DFT results

With r2SCAN+D3(BJ), we obtain for a N_{O} center in tetragonal Cs4PtO4 in No. 87 (1/16 substitution) (remark: doubtful: it includes the strain energy of another functional's geometry) a substitution energy of 3.51 eV.

With MS0, we obtain for tetragonal ScHfPd6 in No. 123 a near-Fermi-level density of states (DOS, window half-width ≈ 0.4 eV) of 0.494 states/eV per atom.

With HISS, we obtain for the (10-10) surface of K2Pb2Ge2O7 in P-3 (15.0 Å film) a theoretical energy band gap of 4.25 eV.

With DFT (LDA), we obtain for the (0 0 1) surface plane of trirutile MgBi2O6 (thickness t = 19.6 Å) a VBM depth below vacuum of 6.78 eV.

Calculations on the (1 0 1) surface plane of tetragonal Sc4ZrRh5 in No. 123 (thickness t = 12.4 Å) with r2SCAN+SOC yield a near-Fermi-level density of states (DOS, window half-width ≈ 0.2 eV) of 0.632 states/eV per atom.

Calculations on tetragonal Hf2TaGe2 in No. 127 with DFT-PBEsol yield a minimum optical phonon frequency ω_min at the Γ point (imaginary modes negative) of 86.11 cm-1.

With vdW-DF, we obtain for a Si_{In} center in D019 Ti3In (1/6 substitution) (remark: doubtful: it includes the strain energy of another functional's geometry) a substitution energy of -1.17 eV.

With DFT-PBEsol, we obtain for the (11-20) surface plane of rhombohedral Sc2Au4ZnGa in No. 166 (thickness t = 4.6 Å) a theoretical energy band gap of 0.00 eV.

With MACE-MPA-0 (machine-learned potential), we obtain for a vanadium-for-aluminum substitution in CsCl-type PdAl (1/16 substitution) a substitution energy of 1.73 eV.

Calculations on a P_{B} center (site 2 of 2) in orthorhombic Co5NiB2 in No. 31 (1/8 substitution) with DFT-PBEsol yield a near-Fermi-level density of states (DOS, window half-width ≈ 0.4 eV) of 1.040 states/eV per atom, a spin polarization ratio near the Fermi energy of -54.47 %, a total spin moment per cell of 22.9 Bohr magnetons and a largest atomic spin magnetic moment of 1.263 Bohr magnetons.

With PET-OMAD-S (machine-learned potential), we obtain for a P_{S} center (site 3 of 6) in trigonal TiSn3S6Te2 in No. 156 (1/24 substitution) (remark: doubtful: it includes the strain energy of another functional's geometry) a substitution energy of 1.57 eV.

Calculations on a neutral V_{Se} center (next to 1 Cd and 3 Hg) in rhombohedral Cd6HgS5Se2 in No. 160 (42-atom supercell, referenced to the pure elements) with vdW-DF-cx (remark: doubtful: it includes the strain energy of another functional's geometry) yield a defect formation enthalpy ΔH_f of 1.47 eV.

Calculations on an Au_{Pd} center in tetragonal Hf4IrPd in No. 124 (1/4 substitution) with DFT-r2SCAN yield a unit cell dimension a of 6.519 Å, a c lattice constant of 5.561 Å, an average distance from the dopant site to its 10 nearest neighbors of 2.856 Å and a change in average atomic volume of 0.518 %.

Calculations on the (0 0 1) surface plane of monoclinic HfTiN in No. 12 (thickness t = 4.8 Å) with DFT-PBEsol (remark: doubtful: the average over energy may be far from the value at the Fermi level itself, and can even change the other way) yield a near-Fermi-level density of states (DOS, window half-width ≈ 0.2 eV) of 0.939 states/eV per atom.

With DFT-r2SCAN, we obtain for a neutral Cu_{i} center in rhombohedral VSn3S8 in No. 166 (calculated in a cell of 24 atoms) a near-Fermi-level density of states (DOS, window half-width ≈ 0.4 eV) of 0.348 states/eV per atom, a spin polarization ratio near the Fermi energy of 61.93 %, a total spin moment per cell of 3 Bohr magnetons and a largest atomic spin magnetic moment of 1.499 Bohr magnetons.

With DFT (LDA), we obtain for a Fe_{Cu} center in tetragonal CuCr2Te4 in No. 141 (1/4 substitution) (remark: doubtful) a near-Fermi-level density of states (DOS, window half-width ≈ 0.4 eV) of 0.435 states/eV per atom, a spin polarization ratio near the Fermi energy of 4.92 % and a total spin moment per cell of 25.75 Bohr magnetons.

Calculations on monoclinic ordered CdS0.4Se0.6 in No. 5 with DFT-PBEsol yield a volume of 26.7 Å^3/atom.

With MACE-MPA-0 (machine-learned potential), we obtain for a neutral N vacancy (site 2 of 2) in BaCuN in P-1 (36-atom cell, from the pure elements) a defect formation enthalpy ΔH_f of 1.81 eV.

Calculations on the (1 0 0) surface plane of tetragonal NpCuPO in No. 129 (thickness t = 3.7 Å) with DFT-PBEsol yield a magnetic moment per atom of 0.81 μB/atom.

With DFT-PBEsol, we obtain for a neutral C_{i} center in monoclinic Pd5AuIn6 in No. 10 (calculated in a cell of 24 atoms) a near-Fermi-level density of states (DOS, window half-width ≈ 0.4 eV) of 0.287 states/eV per atom.

With DFT-r2SCAN, we obtain for orthorhombic Ag2In in No. 62 a unit cell dimension a of 6.010 Å, a length of lattice vector b of 4.241 Å, a c lattice constant of 8.882 Å, a ρ of 9.700 g/cm3, an average nearest-neighbor distance ⟨d_NN⟩ of 2.932 Å and a minimum interatomic distance of 2.920 Å.

Calculations on monoclinic Mn4PdPtNi6 in No. 12 with MACE-MPA-0 (machine-learned potential) yield a v_t (polycrystal) of 2.803 km/s and an elastic Debye temperature θ_D of 398.4 K.

Calculations on the (1 1 0) surface plane of cubic TiRuRhAl in No. 216 (thickness t = 8.5 Å) with DFT-HSE06 yield a near-Fermi-level density of states (DOS, window half-width ≈ 0.2 eV) of 0.315 states/eV per atom.

Calculations on the (10-10) surface plane of trigonal ScAg2InO4 in No. 164 (thickness t = 11.2 Å) with DFT-r2SCAN yield a γ_surf of 0.84 J/m².

With DFT-HSE06, we obtain for a neutral V_{C} center (next to 1 Hf, 3 Nb and 2 Ta) in monoclinic HfTa2Nb2C5 in No. 12 (calculated in a cell of 30 atoms) a near-Fermi-level density of states (DOS, window half-width ≈ 0.4 eV) of 0.274 states/eV per atom.

Calculations on the (100) surface of PbCd4Te5 in Imm2 (6.9 Å film) with HSE12 yield a theoretical smallest valence-to-conduction band gap at the same k-point of 2.074 eV.

Calculations on the (11-20) surface of CoPt2Ni4 in R3m (5.2 Å film) with EAM (force field) yield a γ_surf of 2.34 J/m².

Calculations on the (1 0 0) surface plane of tetragonal Ga3NP2 in No. 119 (thickness t = 7.3 Å) with PBEsol+D3(BJ) yield a conduction band minimum below the vacuum level of 4.49 eV.

Calculations on orthorhombic MgLa2Pt3Sn4 in No. 21 with BEEF-vdW yield a near-Fermi-level density of states (DOS, window half-width ≈ 0.4 eV) of 0.428 states/eV per atom.

Calculations on a neutral v_{Ta} center in cubic TaVRuAl in No. 216 (calculated in a cell of 32 atoms) with DFT-HSE06 (remark: doubtful: the moment doesn't fit the electron count, so bands are partly filled on this k-mesh) yield a theoretical maximum gap around the Fermi energy of 0.235 eV, a theoretical electronic gap between occupied and empty levels of 0.000 eV, a total spin moment per cell of 20.25 Bohr magnetons and a largest atomic spin magnetic moment of 2.388 Bohr magnetons.

Calculations on the (1 0 0) surface plane of orthorhombic Pb2CdS3 in No. 71 (thickness t = 8.0 Å) with TPSS (remark: doubtful: it includes the strain energy of another functional's geometry) yield a γ_surf of 0.39 J/m².

Calculations on the (0001) surface plane of trigonal bismuth trifluoride (BiF3) in No. 165 (thickness t = 7.2 Å) with HLE16 yield a VBM depth below vacuum of 10.49 eV.